First-principles data

DFT-PBEsol run on Pb5Zr3Ti2O15 (Cm) finished: cell parameter a = 17.23 Å, unit-cell parameter b = 5.741 Å, c = 7.149 Å, density = 8.027 g/cm³, average distance from each atom to its closest neighbor = 2.053 Å, β (conventional cell) = 105.8 degrees
DFT-PBE run on strontium hafnate (P4/mbm) (remark: doubtful: it includes the strain energy of another functional's geometry) finished: heat of formation = -3.46 eV atom⁻¹; vs experimental value: SrHfO3 (monoclinic): formation enthalpy -1827 kJ/mol
PET-OMat-S (machine-learned potential) run on ordered InP0.25As0.75 (P-43m) finished: heat of formation = -0.23 eV atom⁻¹
DFT (LDA) run on Ti3WIrCu5 (Amm2) finished: cell volume per atom = 13.1 Å³/atom
DFT (r2SCAN) run on ordered NbAs0.75P0.25 (C2), (010)-plane biaxial strain: -1.6% finished: longest Nb–neighbour distance in the first coordination sphere = 2.620 Å, strain component in the direction normal to (010) = 1.563 %
DFT-PBE run on Ba2AlNbO6 (P4/mmm) finished: incompressibility = 152 GPa
PET-MAD-S 1.6 (machine-learned potential) run on CdCuAl2 (P-3m1) finished: heat of formation = 0.04 eV atom⁻¹
optB88-vdW run on Mg2ZnO3 (I4/mmm) finished: reciprocal of the direction-averaged inverse hole effective mass = 0.906 m_0